Calculated properties

Compound	System	Theory	Remark	Result
interstitial lithium at the interface of silicon grown on (001)-oriented Si₀.₇₅Ge₀.₂₅	1.66×10¹⁴ atoms/cm²	HSE	the alloy is an ordered stand-in	segregation energy from bulk Si₀.₇₅Ge₀.₂₅ 0.01 eV; dopant segregation energy (interface minus Si bulk) -0.06 eV; energy of transfer from bulk Si₀.₇₅Ge₀.₂₅ to bulk silicon 0.06 eV
C in place of Si at the interface of SiO2 on Si(001), rough model	0.42×10¹⁴ per cm²	r²SCAN	an idealized interface; this method failed its lab check	dopant segregation energy (interface minus Si bulk) -0.68 eV; electron potential energy step due to the dopant, SiO₂ side minus Si side -0.02 eV